First-principles data

ScMgNO [P4/mmm], at a pressure of 3 GPa | r2SCAN meta-GGA | ΔV/V -1.525 %
PtNb2 [I4/mcm], at a pressure of 12 GPa | r2SCAN meta-GGA | ΔV/V -4.768 %
Al5P4As [I-4], at 1 GPa | r2SCAN meta-GGA | ΔV/V -1.104 %
rhombohedral S [R-3], at 0.5 GPa | HSE06+D3 | ΔV/V -6.529 %
Sr2Se3 [I41md], at a pressure of 4 GPa | HSE06 hybrid DFT | ΔV/V -8.698 %
Pb4SSe2Te [R3m], at a pressure of 2 GPa | HSE06 hybrid DFT | ΔV/V -3.635 %
Si5C2Ge3 [R3m], at a pressure of 6 GPa | r2SCAN meta-GGA | ΔV/V -5.286 %
Hf2ZrSeTe5 [P3m1], at 8 GPa | r2SCAN+D3(BJ) | ΔV/V -16.01 %
AlB4N5 [R3m], at a pressure of 20 GPa | r2SCAN meta-GGA | ΔV/V -5.358 %
TlAgI2 [I4/mcm], at a pressure of 3 GPa | HSE06 hybrid DFT | ΔV/V -11.78 %
MoO2I2 [C2/c], at 4 GPa | r2SCAN+rVV10 | ΔV/V -8.285 %
Cd2SeTe [I-42d], at a pressure of 2 GPa | HSE06 hybrid DFT | ΔV/V -4.008 %
delafossite GaCuO2 [R-3m], at a pressure of 7.5 GPa | r2SCAN meta-GGA | ΔV/V -4.052 %
Zn3Hg2Se4Te [R3m], at a pressure of 2 GPa | r2SCAN meta-GGA | ΔV/V -3.338 %
B3N2As [I-4m2], at a pressure of 2.5 GPa | r2SCAN meta-GGA | ΔV/V -0.950 %
MoN [P63/mmc], at a pressure of 4.5 GPa | r2SCAN meta-GGA | ΔV/V -1.180 %
PtTiS2Se2 [P-3m1], at a pressure of 4.5 GPa | r2SCAN+D3(BJ) | ΔV/V -9.044 %
GeSiC [P3m1], at 6 GPa | r2SCAN meta-GGA | ΔV/V -4.091 %
MgZn2O3 [I-4m2], at 2 GPa | r2SCAN meta-GGA | ΔV/V -1.358 %
SiGe [R3], at a pressure of 5 GPa | r2SCAN meta-GGA | ΔV/V -5.435 %
TiS2 [P42/mnm], at a pressure of 6 GPa | r2SCAN meta-GGA | ΔV/V -5.650 %
B4P2AsSb [R3m], at a pressure of 12 GPa | DFT (PBEsol) | ΔV/V -7.106 %
ZrSe2 [R-3m], at a pressure of 3 GPa | r2SCAN+D3(BJ) | ΔV/V -7.244 %
PbCl4 [I-42m], at a pressure of 1.5 GPa | HSE06+D3 | ΔV/V -16.50 %
CsGeSbI6 [P312], at a pressure of 2 GPa | HSE06 hybrid DFT | ΔV/V -15.66 %
PbK2GeBr6 [R3], at a pressure of 1.5 GPa | HSE06 hybrid DFT | ΔV/V -10.26 %
layered LiMoO2 [R-3m], at 6 GPa | r2SCAN meta-GGA | ΔV/V -3.116 %
Al2InBN4 [P-42m], at a pressure of 7.5 GPa | r2SCAN meta-GGA | ΔV/V -3.200 %
SnGe4C [I-4m2], at a pressure of 3 GPa | r2SCAN meta-GGA | ΔV/V -3.442 %
PbSn4Se5 [I4/m], at a pressure of 4 GPa | DFT (PBEsol) | ΔV/V -6.131 %
ZnMg4Se5 [R3m], at a pressure of 6 GPa | r2SCAN meta-GGA | ΔV/V -9.054 %
Ag3Sc2 [I4/mmm], at a pressure of 5 GPa | r2SCAN meta-GGA | ΔV/V -4.679 %